Task: estimate the hybrid DFT (HSE06) result for interstitial O near the interface of HfO2 on Ge(001) (0.5 Å into the Ge from interface 1, the upper (001) face of Ge against HfO2, bonded to 2 Ge at charge +2, bonded to 1 Ge + 1 Hf at charge -2) (remark: one site in one model; one charge is only metastable; includes a wider rearrangement of the stack; not converged with the cell's size; this method missed its lab check).
Answer: transition level above valence band of Ge (+2/+1) 0.72 eV, transition level below conduction band of Ge (+2/+1) -0.05 eV, transition level above valence band of amorphous HfO2 (+2/+1) 2.60 eV, transition level below conduction band of amorphous HfO2 (+2/+1) 2.95 eV, transition level above valence band of Ge (+1/0) -0.03 eV and transition level below conduction band of Ge (+1/0) 0.70 eV

Task: estimate the DFT (r2SCAN) result for V_O defect in the interface region of GeO2 on Ge(111) (at a depth of 3.0 Å in amorphous GeO2 from interface 1, 2-fold coordinated by Ge) (remark: one site in one model; one charge is only metastable; not converged with the cell's size; the same calculation in HSE06 missed its lab check).
Answer: transition level above valence band of Ge (+2/+1) -0.23 eV and transition level above valence band of Ge (+2/0) -1.08 eV